{"compound": "chalcopyrite MgSnAs2", "space_group": "I-42d", "method": "r²SCAN, without spin-orbit coupling, at 300 K", "electron DOS mass [m0]": 0.10, "hole density-of-states effective mass [m0]": 0.66}
{"compound": "CdVO3Cl", "space_group": "#62", "method": "r²SCAN+rVV10", "electron DOS mass [m0]": 15.31, "hole density-of-states effective mass [m0]": 11.44, "smallest vertical gap to the next band up among states near the conduction band edge [eV]": 0.00, "lightest principal electron mass [m0]": 3.93, "energy separation between the CBM and the opposite-spin conduction band edge [eV]": 0.00, "interband spacing to the next-higher band at the electron band edge [eV]": 0.00}
{"compound": "ZrSnF6", "space_group": "#67", "method": "r²SCAN+rVV10", "electron DOS mass [m0]": 6.70, "hole density-of-states effective mass [m0]": 3.08, "smallest vertical gap to the next band up among states near the conduction band edge [eV]": 0.02, "lightest principal electron mass [m0]": 0.95, "maximum directional electron effective mass [m0]": 47.93, "energy separation between the CBM and the opposite-spin conduction band edge [eV]": 0.00}
{"compound": "MgSn2O5", "space_group": "#63", "method": "r²SCAN, without spin-orbit coupling, at 300 K", "electron DOS mass [m0]": 0.30, "hole density-of-states effective mass [m0]": 5.58}
{"compound": "CaMg2P2", "space_group": "#164", "method": "r²SCAN+rVV10, without spin-orbit coupling, at 300 K", "electron DOS mass [m0]": 1.63, "hole density-of-states effective mass [m0]": 0.63}
{"compound": "Sr3Nb2O8", "space_group": "R-3m", "method": "a calculation of effective masses (r²SCAN on HSE06's structure, without spin-orbit coupling)", "electron DOS mass [m0]": 0.46, "hole density-of-states effective mass [m0]": 9.52, "mean hole effective mass m_h* [m0]": 2.99, "smallest vertical gap to the next band up among states near the conduction band edge [eV]": 0.52, "lightest principal electron mass [m0]": 0.42, "maximum directional electron effective mass [m0]": 0.56}
{"compound": "GaS", "space_group": "R-3m", "method": "a calculation of effective masses (r²SCAN on HSE06+D3's structure, without spin-orbit coupling)", "electron DOS mass [m0]": 1.46, "hole density-of-states effective mass [m0]": 0.88, "mean hole effective mass m_h* [m0]": 0.47, "smallest vertical gap to the next band up among states near the conduction band edge [eV]": 0.74, "lightest principal electron mass [m0]": 0.40, "maximum directional electron effective mass [m0]": 0.55}
{"compound": "K2TeO3", "space_group": "P-3", "method": "r²SCAN, without spin-orbit coupling, at 300 K", "electron DOS mass [m0]": 1.93, "hole density-of-states effective mass [m0]": 3.23}
{"compound": "RuP3", "space_group": "#2", "method": "a calculation of effective masses (r²SCAN on HSE06's structure, without spin-orbit coupling)", "electron DOS mass [m0]": 1.35, "hole density-of-states effective mass [m0]": 2.16, "mean hole effective mass m_h* [m0]": 1.62, "smallest vertical gap to the next band up among states near the conduction band edge [eV]": 0.37, "lightest principal electron mass [m0]": 0.50, "maximum directional electron effective mass [m0]": 2.01}
{"compound": "barium hexafluorotitanate", "space_group": "#166", "method": "r²SCAN+U+rVV10, without spin-orbit coupling, at 300 K", "electron DOS mass [m0]": 13.27, "hole density-of-states effective mass [m0]": 3.82}
{"compound": "Ba(N3)Cl", "space_group": "#11", "method": "r²SCAN", "electron DOS mass [m0]": 1.13, "hole density-of-states effective mass [m0]": 12.37, "smallest vertical gap to the next band up among states near the conduction band edge [eV]": 0.40, "lightest principal electron mass [m0]": 0.66, "maximum directional electron effective mass [m0]": 2.13, "energy separation between the CBM and the opposite-spin conduction band edge [eV]": 0.00}
{"compound": "Aurivillius-phase barium bismuth tantalate", "space_group": "#139", "method": "a calculation of effective masses (r²SCAN on HSE06's structure, without spin-orbit coupling)", "electron DOS mass [m0]": 0.75, "hole density-of-states effective mass [m0]": 4.48, "mean hole effective mass m_h* [m0]": 2.73, "smallest vertical gap to the next band up among states near the conduction band edge [eV]": 0.05, "lightest principal electron mass [m0]": 0.40, "maximum directional electron effective mass [m0]": 4.34}